{"compound": "monoclinic ZrO2", "system": "Ga atom occupying a Zr lattice site, charge +2, spin 3/2, about C1 symmetry, nucleus: O with 3 Zr at 2.09 to 2.17 Å and 1 O at 2.30 Å, 5.15 Å from the atom with the most spin", "method": "HSE06", "remark": "a lower, rearranged state exists", "isotropic ¹⁷O hyperfine constant A_iso [MHz]": -16.3, "¹⁷O dipolar hyperfine coupling T (A∥ = a_iso + 2T) [MHz]": -16.3, "electric quadrupole interaction constant eQV_zz/h of O-17 [MHz]": -4.47, "EFG asymmetry (Vxx − Vyy)/Vzz": 0.26, "spin density integrated over the atom's Voronoi cell [electrons]": 0.299, "s contribution to the site's PAW-sphere spin magnetisation [electrons]": 0.008}